Calculated properties

gaseous AsMe2(NEt2), name: (diethylamino)dimethylarsine | G0W0@ωB97X-D3(BJ)//ωB97X-D3(BJ) (remark: not checked against measurements) | binding energy of occupied level 15, counted from the highest, with levels of like energy grouped: 20.8 eV | binding energy of occupied level 16, counted from the highest, with levels of like energy grouped: 22.1 eV | binding energy of occupied level 17, counted from the highest, with levels of like energy grouped: 22.7 eV | binding energy of occupied level 18, counted from the highest, with levels of like energy grouped: 23.4 eV | binding energy of occupied level 19, counted from the highest, with levels of like energy grouped: 24.2 eV | binding energy of occupied level 20, counted from the highest, with levels of like energy grouped: 27.5 eV